- purple gold (AuAl2) (space group Fm-3m, cubic), CaF2-type, under uniaxial tensile stress along [110]: r2SCAN meta-GGA distance between the Au-Al neighbours that the load stretches most (at 12.5% tensile strain) 2.760 Å, distance between the Au-Al neighbours that the load stretches most (at 15% tensile strain) 2.799 Å, distance between the Au-Al neighbours that the load stretches most (at 17.5% tensile strain) 2.839 Å, distance between the Au-Al neighbours that the load stretches most (at 20% tensile strain) 2.879 Å, distance between the Au-Al neighbours that the load stretches most (at 22.5% tensile strain) 2.923 Å, distance between the Au-Al neighbours that the load stretches most (at 25% tensile strain) 2.966 Å